DFT results

crystal, system, method, remark, core-level Zn 2p binding-energy shift (relative to its element's mean in the defect-free film) [eV]
Ga-Zn-O in the amorphous phase (Ga:Zn at. ratio 1:5), "Zn atom (with a share of the trapped electrons; neighbours O at 1.92 and 2.07 Å; nearest metal Zn at 2.42 Å; 2.49 Å from the defect) at interstitial H (charge -1; as a hydroxyl; nearest metals Zn at 2.5 Å, Zn at 2.5 Å, Zn at 2.6 Å, Zn at 2.6 Å and Zn at 2.9 Å)", LAK ΔSCF on r2SCAN geometries, "not checked against measurements; a learned potential made the glass; it may ionize in a larger cell; metals trap two of the electrons, and in HSE06 such forms are almost never as stable as charge +1; includes a lasting rearrangement of the glass; without the cell's charged background, about 0.2 eV higher per unit of positive charge", 0.07